Calculated properties

According to r2SCAN+rVV10, Nb on W's site beside P on Se's site in free-standing monolayer 2H-WSe2 (remark: depends on the cell's size; not checked against measurements) has a formation energy when neutral (from bcc Nb, black P, bcc W and solid Se) of 0.59 eV.